Computed values

crystal  space group  case  functional  remark  result
Ir  Fm-3m, cubic  Si solute atom at the (111) surface, unreconstructed vicinal (332) surface, close-packed B-type steps (triangular microfacet), terrace width 12.5 Å, one Si per 8.1 Å of step length, relative to Si substituting for a surface Ir atom at the terrace center  GGA-PBEsol  not checked against measurements; the guest largely left this site as it relaxed  site energy for substitution of a top-layer Ir atom at the foot of the step 0.21 eV
Ru  P63/mmc  solute W on the (0001) surface, unreconstructed, with the B step (close-packed, with a triangular microfacet), on the vicinal (01-19) surface with terraces 10.5 Å wide on average, between A and B steps in turn, one W per 8.1 Å of step, relative to W in place of a top-layer Ru atom in the terrace's middle  r²SCAN+rVV10 on rescaled PBEsol geometries  not checked against measurements  site energy for substitution of a step-edge Ru atom 0.18 eV; site energy for substitution of a top-layer Ru atom at the foot of the step -0.32 eV; energy of the adatom site at the step, with the extra Ru atom at its bulk chemical potential 0.99 eV; site energy as a terrace adatom (extra Ru atom referenced to the bulk) 1.92 eV
Al3Sc  Pm-3m, cubic  Pd substituting for Al at the (111) coherent twin boundary, mirror-related twin domains, vs. its bulk position  PBEsol on rescaled r²SCAN geometries (VASP)  not checked against measurements  site energy ΔE with a coordination shell of 8 Al and 4 Sc, 0.0 Å from the central plane of the planar defect -0.128 eV; site energy ΔE with a coordination shell of 8 Al and 4 Sc, 2.3 Å from the central plane of the planar defect 0.082 eV
Ag  Fm-3m, cubic  As substituting for Ag at the (111) coherent twin boundary, with respect to the same site in the bulk  PBEsol on rescaled r²SCAN geometries (VASP)  not checked against measurements  site energy at 0.0 Å from the fault center (hexagonal stacking) -0.037 eV; segregation energy in a cubic-stacked layer 2.4 Å from the fault centre -0.026 eV
Cu  Fm-3m  solute Pd on the (100) surface, unreconstructed, with the step along [011], on the vicinal (9 -1 1) surface with terraces 11.4 Å wide, one Pd per 7.6 Å of step, relative to Pd in place of a top-layer Cu atom in the terrace's middle  GGA-PBEsol  not checked against measurements  site energy for substitution of a step-edge Cu atom 0.00 eV; site energy for substitution of a top-layer Cu atom at the foot of the step -0.09 eV; energy of the adatom site at the step, with the extra Cu atom at its bulk chemical potential 0.42 eV; site energy as a terrace adatom (extra Cu atom referenced to the bulk) 0.92 eV
Al  Fm-3m, cubic  S substituting for Al at the (111) coherent twin boundary, with respect to the same site in the bulk  RPBE on rescaled r²SCAN geometries (VASP)  not checked against measurements; a lower structure may be missing  site energy at 0.0 Å from the fault center (hexagonal stacking) -0.197 eV; segregation energy in a cubic-stacked layer 2.3 Å from the fault centre -0.048 eV
Ge  P63/mmc, hexagonal  interstitial Li at the (0001) I3 (T2) stacking fault, q = +1, with respect to the lowest-energy site in the bulk  r²SCAN (VASP)  not checked against measurements  E_site at d = 0.0 Å from the fault center (next to 6 Ge) 0.025 eV; E_site at d = 2.9 Å from the fault center (next to 4 Ge) 0.086 eV; E_site at d = 3.7 Å from the fault center (next to 4 Ge) 0.085 eV; E_site at d = 11.6 Å from the fault center (next to 6 Ge) 0.582 eV
InP  F-43m, cubic  Li interstitial at the (111) coherent twin boundary, rotational twin, q = +1, referenced to its lowest-energy bulk site on the polar fault's low-energy side  HSE06 on r²SCAN geometries (VASP)  not checked against measurements; uncertain by about 0.005 eV from the potential step across the fault  relative energy of the site coordinated by 4 P, 3.0 Å from the fault centre towards the anion-terminated face 0.007 eV; relative defect energy ΔE at a site neighbouring 4 P, 3.9 Å from the fault mid-plane on the cation-face side -0.004 eV
AlSb  F-43m, cubic  interstitial sodium at an intrinsic stacking fault on the (111) plane, charge state +1, relative to its most stable bulk site on the lower-energy side of the polar fault  r²SCAN (VASP)  not checked against measurements; uncertain by about 0.005 eV from the potential step across the fault  site energy at 1.7 Å from the fault center toward the cation face, next to 3 Al and 3 Sb -0.306 eV; site energy at 4.9 Å from the fault center toward the cation face, next to 4 Al and 6 Sb -0.013 eV; relative energy of the site coordinated by 4 Sb, 4.9 Å from the fault centre towards the anion-terminated face 0.170 eV; relative energy of the site coordinated by 4 Al and 6 Sb atoms, 5.8 Å from the fault centre towards the anion-terminated face -0.004 eV; site energy at 12.1 Å from the fault center toward the cation face, next to 4 Al and 6 Sb 0.000 eV; relative energy of the site coordinated by 4 Sb, 12.1 Å from the fault centre towards the anion-terminated face 0.181 eV
AlN  F-43m, cubic  Al-site Ti at the (111) ISF, net charge +1, measured from its energy in the bulk on whichever side of the polar fault is lower in energy  PBEsol on rescaled r²SCAN geometries (VASP)  not checked against measurements; uncertain by about 0.02 eV from the potential step across the fault  site energy ΔE in a hexagonal (h) stacking environment, 0.3 Å from the centre of the planar defect towards the cation-terminated face 0.235 eV; relative energy of the site in a hexagonally stacked layer 2.2 Å from the fault centre towards the anion-terminated face 0.450 eV; segregation energy in a cubic-stacked layer 2.8 Å from the fault centre towards the cation face 0.026 eV
C  Fd-3m, cubic  interstitial hydrogen at an intrinsic stacking fault on the (111) plane, q = +1, with respect to the lowest-energy site in the bulk  r²SCAN (VASP)  not checked against measurements; a relaxation didn't converge  E_site at d = 8.6 Å from the fault center (next to 2 C) 0.054 eV; E_site at d = 9.3 Å from the fault center (next to 2 C) 0.000 eV; E_site at d = 10.6 Å from the fault center (next to 2 C) 0.054 eV
CdSe  P63mc, hexagonal  Mg substituting for Cd at the I2 intrinsic stacking fault on (0001), 0 charge state, referenced to the corresponding site in the bulk  PBEsol on rescaled r²SCAN geometries (VASP)  not checked against measurements  segregation energy in a cubic-stacked layer 0.4 Å from the fault centre towards the cation face 0.009 eV; E_site (cubic stacking, 3.1 Å from the fault midplane toward the anion face) 0.003 eV